Calculated properties

ScAuGa (space group P6<sub>3</sub>/mmc), V<sub>Ga</sub><sup>0</sup>, pure-element reservoirs, 36-atom supercell / DFT-PBEsol (remark: doubtful) / ΔE<sub>f</sub> 1.87 eV
ZrRhAs (space group P31m), neutral Zr vacancy, 27-atom cell, from the pure elements / PET-OMAD-S (machine-learned potential) / ΔE<sub>f</sub> 2.21 eV
Ba<sub>2</sub>CaYTe<sub>4</sub> (space group P2/m), Ca<sub>Y</sub><sup>0</sup>, pure-element reservoirs, 32-atom supercell / MACE-MPA-0 (machine-learned potential) / ΔE<sub>f</sub> -0.77 eV
Rh3Al4 (space group R-3m), neutral Rh vacancy (11-fold site), 28-atom cell, Rh-rich / DFT-PBEsol / ΔE<sub>f</sub> 2.21 eV
Fe<sub>12</sub>B<sub>5</sub>Si (space group Immm), B<sub>Fe</sub><sup>0</sup> (14-fold site), pure-element reservoirs, 36-atom supercell / DFT-PBEsol / ΔE<sub>f</sub> 1.99 eV
NiAgCu<sub>2</sub> (space group I4/mmm), V<sub>Cu</sub><sup>0</sup>, pure-element reservoirs, 32-atom supercell / PET-OMat-S (machine-learned potential) / ΔE<sub>f</sub> 0.99 eV
FeRhPdZn (space group F-43m), Zn<sub>Pd</sub><sup>0</sup>, pure-element reservoirs, 32-atom supercell / DFT (r2SCAN) / ΔE<sub>f</sub> 0.91 eV
Mg<sub>7</sub>In<sub>2</sub> (space group P-31m), Mg<sub>In</sub><sup>0</sup>, supercell size: 27 atoms, chemical potential limit: In-rich / WC (remark: doubtful: it includes the strain energy of another functional's geometry) / ΔE<sub>f</sub> 0.20 eV
Ga3Al2N2P3 (space group I-4m2), neutral Ga-on-Al antisite, 50-atom cell, from the pure elements / DFT (r2SCAN) / ΔE<sub>f</sub> 1.04 eV
Ba2ScPd4Sb3 (space group P-4m2), neutral Ba vacancy, 30-atom cell, from the pure elements / DFT (r2SCAN) / ΔE<sub>f</sub> 3.49 eV
GaGe<sub>2</sub>Sb (space group I-42d), V<sub>Sb</sub><sup>0</sup>, pure-element reservoirs, 32-atom supercell / mBEEF (remark: doubtful: it includes the strain energy of another functional's geometry) / ΔE<sub>f</sub> 3.36 eV
AcCuTeO<sub>6</sub> (space group P312), Ac<sub>i</sub><sup>0</sup>, pure-element reservoirs, 27-atom supercell / DFT (r2SCAN) (remark: doubtful: two programs disagree under PBEsol) / ΔE<sub>f</sub> -4.75 eV
Mg<sub>2</sub>Ni<sub>3</sub>As (space group R-3m), V<sub>Ni</sub><sup>0</sup>, pure-element reservoirs, 24-atom supercell / DFT (r2SCAN) / ΔE<sub>f</sub> 1.10 eV
Al<sub>2</sub>BAs<sub>3</sub> (space group Imm2), B<sub>i</sub><sup>0</sup>, pure-element reservoirs, 30-atom supercell / MACE-MPA-0 (machine-learned potential) / ΔE<sub>f</sub> 1.10 eV
Au3Cu4InSn8 (space group P3m1), neutral Sn vacancy (site 4 of 8), 48-atom cell, from the pure elements / PET-OMAD-S (machine-learned potential) / ΔE<sub>f</sub> 1.60 eV
PtAlO<sub>4</sub> (space group I4<sub>1</sub>md), Pt<sub>Al</sub><sup>0</sup>, pure-element reservoirs, 24-atom supercell / DFT-PBEsol / ΔE<sub>f</sub> 6.09 eV
Zr<sub>10</sub>Ga<sub>6</sub>C (space group P-31m), B<sub>i</sub><sup>0</sup>, pure-element reservoirs, 34-atom supercell / r²SCAN+SOC (remark: doubtful: it includes the strain energy of another functional's geometry) / ΔE<sub>f</sub> -1.11 eV
ordered ScSe<sub>0.5</sub>S<sub>0.5</sub> (space group P6<sub>3</sub>/mmc), V<sub>S</sub><sup>0</sup>, pure-element reservoirs, 32-atom supercell / DFT (r2SCAN) / ΔE<sub>f</sub> 4.98 eV
Sr2Au3Ga6 (space group P31m), neutral Sr vacancy, 33-atom cell, from the pure elements / MACE-MPA-0 (machine-learned potential) / ΔE<sub>f</sub> 2.81 eV
BaO6PdSb (space group No. 149), neutral O vacancy, 27-atom cell, from the pure elements / BLYP (remark: doubtful: it includes the strain energy of another functional's geometry) / ΔE<sub>f</sub> 0.57 eV
TaPdCu<sub>4</sub> (space group F-43m), V<sub>Cu</sub><sup>0</sup>, pure-element reservoirs, 24-atom supercell / MACE-MPA-0 (machine-learned potential) / ΔE<sub>f</sub> 0.86 eV
Ca5Sn2Sb (space group I4/mcm), neutral O interstitial, 32-atom cell, from the pure elements / SevenNet-0 (machine-learned potential) / ΔE<sub>f</sub> -5.26 eV
Ta<sub>3</sub>MoAs<sub>4</sub>P<sub>4</sub> (space group Cm), V<sub>Ta</sub><sup>0</sup> (next to 5 As, 3 P and 3 Ta), pure-element reservoirs, 36-atom supercell / DFT-PBEsol / ΔE<sub>f</sub> 4.36 eV
Rh<sub>2</sub>PdSi<sub>2</sub> (space group P4/mbm), Si<sub>Rh</sub><sup>0</sup>, pure-element reservoirs, 30-atom supercell / DFT-PBEsol / ΔE<sub>f</sub> 2.79 eV
RhNi<sub>4</sub>CuAl<sub>6</sub> (space group Amm2), H<sub>i</sub><sup>0</sup>, pure-element reservoirs, 24-atom supercell / DFT-PBEsol / ΔE<sub>f</sub> 0.62 eV
MoBiF<sub>6</sub> (space group R-3), Bi<sub>Mo</sub><sup>0</sup>, pure-element reservoirs, 32-atom supercell / DFT (LDA) (remark: doubtful: it includes the strain energy of another functional's geometry) / ΔE<sub>f</sub> -0.40 eV
HgZn<sub>3</sub>S<sub>3</sub>Se (space group R3m), Se<sub>S</sub><sup>0</sup> (site 5 of 6), pure-element reservoirs, 48-atom supercell / PET-OMat-S+D3(BJ) (machine-learned potential) / ΔE<sub>f</sub> 0.38 eV
Cr<sub>2</sub>RhN (space group P-6m2), V<sub>N</sub><sup>0</sup>, pure-element reservoirs, 36-atom supercell / DFT (r2SCAN) / ΔE<sub>f</sub> 2.90 eV
Ta<sub>2</sub>W<sub>5</sub>MoN<sub>8</sub> (space group P1), V<sub>W</sub><sup>0</sup> (site 2 of 5), pure-element reservoirs, 32-atom supercell / DFT (r2SCAN) / ΔE<sub>f</sub> -2.10 eV
Pt<sub>3</sub>SnSeS<sub>7</sub> (space group Cm), V<sub>S</sub><sup>0</sup> (site 4 of 7), pure-element reservoirs, 24-atom supercell / r²SCAN+rVV10 / ΔE<sub>f</sub> 2.42 eV
TiWN<sub>2</sub> (space group P3m1), V<sub>Ti</sub><sup>0</sup> (site 2 of 2), pure-element reservoirs, 32-atom supercell / rev-vdW-DF2 (remark: doubtful: it includes the strain energy of another functional's geometry) / ΔE<sub>f</sub> 3.16 eV
Ta5W3 (space group P4/mmm), neutral W-on-Ta antisite (site 2 of 3), 32-atom cell, Ta-rich / hybrid DFT (HSE06) (remark: doubtful: it includes the strain energy of another functional's geometry) / ΔE<sub>f</sub> 0.13 eV